Computed values

formula; symmetry; system; method; cubic-to-harmonic force ratio in percent at classical thermal displacements; percentage contribution of four-phonon processes to the scattering of heat-carrying phonons; percentage of lattice thermal conductivity from wave-like tunnelling
Ba2RhO3F; P4/nmm; at 300 K; r2SCAN meta-GGA; 20; 12; 8
ZnO2; Pa-3; temperature: 300 K; r2SCAN meta-GGA; 18; 6; 3
AgTiF6; P-1; at 300 K; r2SCAN meta-GGA; 22; 26; 20
orthorhombic SiS2; -; temperature: 600 K; r²SCAN+rVV10; 21; 30; 3
BaMgPF; P4/nmm; temperature: 300 K; r2SCAN meta-GGA; 19; 7; 2
K2Hf2O5; Pnna; temperature: 300 K; r2SCAN meta-GGA; 16; 8; 28
InAlRuO6; P-31c; temperature: 300 K; r2SCAN meta-GGA; 15; 4; 4
Ba2OTe; P4/nmm; temperature: 600 K; r²SCAN+rVV10; 27; 24; 12